Computed values

1. CrW₃Ta₂C₆ (Cm): GGA-PBEsol ΔHf -0.17 eV atom⁻¹
2. YLuSc2O6 (I-42m): GGA-PBE ΔHf -3.33 eV atom⁻¹
3. HfSi₂ (Fm3̄m): MACE-MPA-0 (machine-learned potential) ΔHf 0.23 eV atom⁻¹
4. InZnPt₆ (P4/mmm): GGA-PBE ΔHf -0.33 eV atom⁻¹
5. Co2NI (P-4m2): GGA-PBEsol (remark: doubtful) ΔHf 0.29 eV atom⁻¹
6. W₂Ta₂S₄Te₃Se, free-standing 2D crystal: GGA-PBEsol ΔHf -0.60 eV atom⁻¹
7. Ti₂Hf₂CN₃ (R3̄m): GGA-PBE ΔHf -1.54 eV atom⁻¹
8. Zr₂SiGeTe₈ (Pmmm): PET-OMat-S (machine-learned potential) ΔHf -0.25 eV atom⁻¹